Simulation summary

r²SCAN run on Ba2PdCu3Ge4 (P-4m2) finished: real part of the dielectric function at 633 nm = -7.9, imaginary part of the dielectric constant at a wavelength of 633 nm = 12
r²SCAN run on RuGe (Pm-3m) finished: real part of the dielectric function at 633 nm = 6.4, imaginary part of the dielectric constant at a wavelength of 633 nm = 15
r²SCAN run on ordered Ba0.25Sr0.75Pd2 (R3m) finished: real part of the dielectric function at 633 nm = 4.6, imaginary part of the dielectric constant at a wavelength of 633 nm = 23
r²SCAN run on CaCu3P2 (C2/m) finished: real part of the dielectric function at 633 nm = 9.3, imaginary part of the dielectric constant at a wavelength of 633 nm = 13
r²SCAN run on rutile IrO2 finished: real part of the dielectric function at 633 nm = 0.37, imaginary part of the dielectric constant at a wavelength of 633 nm = 3.2
r²SCAN run on Ti2TaPd8 (C2/m) finished: real part of the dielectric function at 633 nm = 11, imaginary part of the dielectric constant at a wavelength of 633 nm = 28
r²SCAN run on Sr2PtGa2 (C2/m) finished: real part of the dielectric function at 633 nm = -8.3, imaginary part of the dielectric constant at a wavelength of 633 nm = 14
r²SCAN run on Ca3Pt2As4 (C2/m) finished: real part of the dielectric function at 633 nm = 9.3, imaginary part of the dielectric constant at a wavelength of 633 nm = 14
r²SCAN run on Rh3PdGe4 (Pm) finished: real part of the dielectric function at 633 nm = 12, imaginary part of the dielectric constant at a wavelength of 633 nm = 21
r²SCAN run on Zr2IrGe (P2_1/m) finished: real part of the dielectric function at 633 nm = 1.8, imaginary part of the dielectric constant at a wavelength of 633 nm = 19
r²SCAN+rVV10 run on CaLa4Y3Se8 (R-3m) finished: real part of the dielectric function at 633 nm = -1.4, imaginary part of the dielectric constant at a wavelength of 633 nm = 3.1
r²SCAN run on ZrNb4Mo (C2/m) finished: real part of the dielectric function at 633 nm = -5.8, imaginary part of the dielectric constant at a wavelength of 633 nm = 22
r²SCAN run on FePt2Cu (I4/mmm) finished: real part of the dielectric function at 633 nm = -1.6, imaginary part of the dielectric constant at a wavelength of 633 nm = 35
r²SCAN run on Y3Ga11 (Immm) finished: real part of the dielectric function at 633 nm = -11, imaginary part of the dielectric constant at a wavelength of 633 nm = 31
r²SCAN run on BaLa5Ag6 (Cmmm) finished: real part of the dielectric function at 633 nm = -1.4, imaginary part of the dielectric constant at a wavelength of 633 nm = 12
r²SCAN run on Ti2VB6 (P6/mmm) finished: real part of the dielectric function at 633 nm = -0.56, imaginary part of the dielectric constant at a wavelength of 633 nm = 26
r²SCAN+rVV10 run on Sr2Pd4AuBi3 (P-4m2) finished: real part of the dielectric function at 633 nm = -3.4, imaginary part of the dielectric constant at a wavelength of 633 nm = 14
r²SCAN run on La2Zn5Si3 (P4mm) finished: real part of the dielectric function at 633 nm = 4.5, imaginary part of the dielectric constant at a wavelength of 633 nm = 25
r²SCAN run on ZrCoGe3 (Cmmm) finished: real part of the dielectric function at 633 nm = 8.8, imaginary part of the dielectric constant at a wavelength of 633 nm = 25
r²SCAN run on Ba2Pd5Zn12 (R-3m) finished: real part of the dielectric function at 633 nm = -12, imaginary part of the dielectric constant at a wavelength of 633 nm = 15
r²SCAN run on HfTa2Ga (Cmcm) finished: real part of the dielectric function at 633 nm = -4.3, imaginary part of the dielectric constant at a wavelength of 633 nm = 19
r²SCAN run on Ba5Si4 (C2/m) finished: real part of the dielectric function at 633 nm = 6.3, imaginary part of the dielectric constant at a wavelength of 633 nm = 13
r²SCAN run on BaRh2Ge2 (I4/mmm) finished: real part of the dielectric function at 633 nm = 0.33, imaginary part of the dielectric constant at a wavelength of 633 nm = 14
r²SCAN run on AgMgSe2 (P4/mmm) finished: real part of the dielectric function at 633 nm = -1.3, imaginary part of the dielectric constant at a wavelength of 633 nm = 5.1
r²SCAN run on SrRh2Si2 (Fddd) finished: real part of the dielectric function at 633 nm = -0.54, imaginary part of the dielectric constant at a wavelength of 633 nm = 8.6
r²SCAN run on Sc4BBr3Cl2 (C2/m) finished: real part of the dielectric function at 633 nm = 4.8, imaginary part of the dielectric constant at a wavelength of 633 nm = 7.1
r²SCAN+rVV10 run on Yb2CdSb2 (Cmc2_1) finished: real part of the dielectric function at 633 nm = 13, imaginary part of the dielectric constant at a wavelength of 633 nm = 5.5
r²SCAN run on ordered Zr0.6Ti0.4 (C2/c) finished: real part of the dielectric function at 633 nm = -2.9, imaginary part of the dielectric constant at a wavelength of 633 nm = 28
r²SCAN run on Li2LaTa2O7 (I4/mmm) finished: real part of the dielectric function at 633 nm = 1.6, imaginary part of the dielectric constant at a wavelength of 633 nm = 0.68
r²SCAN run on CaIrAl2 (Cmcm) finished: real part of the dielectric function at 633 nm = -9.1, imaginary part of the dielectric constant at a wavelength of 633 nm = 9.9
r²SCAN run on TiWMoMn (F-43m) finished: real part of the dielectric function at 633 nm = 7.6, imaginary part of the dielectric constant at a wavelength of 633 nm = 30
r²SCAN run on NiRuAs (F-43m) finished: real part of the dielectric function at 633 nm = -4.3, imaginary part of the dielectric constant at a wavelength of 633 nm = 17